Simulation summary

Task: estimate the HSE06 result for RbCdYBrCl5 in P1.
Answer: maximum phonon frequency at Γ (simulation cell) 255.9 cm-1 and energy of mixing ΔE_mix (reference states: RbCdYBr6 and RbCdYCl6, both in space group P312) -0.294 meV/atom

Q: What does r2SCAN+D3(BJ) give for MgZnHgCl6 in Cm?
A: The maximum phonon frequency at Γ (simulation cell) is 316.2 cm-1 and the energy of mixing ΔE_mix (reference states: MgHg2Cl6 and MgZn2Cl6, both in space group C2/m) is 7.905 meV/atom.

Q: What does r2SCAN give for Mg3CdSe4 in P-43m?
A: The maximum phonon frequency at Γ (simulation cell) is 303.0 cm-1 and the energy of mixing ΔE_mix (reference states: MgSe and CdSe, both in space group F-43m) is 0.784 meV/atom.

Task: estimate the PET-MAD-S 1.6 (machine-learned potential) result for IrSn in Cmcm.
Answer: maximum phonon frequency at Γ (simulation cell) 201.3 cm-1

Task: estimate the r2SCAN result for KRb3Li2Bi2 in Pm.
Answer: maximum phonon frequency at Γ (simulation cell) 415.6 cm-1 and energy of mixing ΔE_mix (reference states: Rb2LiBi and K2LiBi, both in space group Cmcm) 2.332 meV/atom

Q: What does PBEsol give for gadolinium oxyselenide (Gd2O2Se) in P-3m1?
A: The maximum phonon frequency at Γ (simulation cell) is 485.6 cm-1 and the maximum local spin moment is 6.853 μB.

Q: What does HSE06 give for Rb3I2Cl in Cmcm?
A: The maximum phonon frequency at Γ (simulation cell) is 99.79 cm-1 and the energy of mixing ΔE_mix (reference states: RbI and RbCl, both in space group P63/mmc) is 19.76 meV/atom.

Q: What does r2SCAN+D3(BJ) give for SnSTe in P21/c?
A: The maximum phonon frequency at Γ (simulation cell) is 360.2 cm-1.

Q: What does HSE06 give for AgGa2AsTe2 in I-4m2?
A: The maximum phonon frequency at Γ (simulation cell) is 252.4 cm-1.

Q: What does r2SCAN give for GePb3SiC4Sn in P1?
A: The maximum phonon frequency at Γ (simulation cell) is 698.1 cm-1 and the energy of mixing ΔE_mix (reference states: GeSi4C4Sn and GePb4C4Sn, both in space group I-4) is 16.66 meV/atom.

Q: What does PET-MAD-S 1.6+D3(BJ) (machine-learned potential) give for BaSiCl5F in I4mm?
A: The maximum phonon frequency at Γ (simulation cell) is 668.6 cm-1.

Task: estimate the GFN1-xTB (tight binding) result for ZnCdTi4O10 in Amm2.
Answer: maximum phonon frequency at Γ (simulation cell) 839.6 cm-1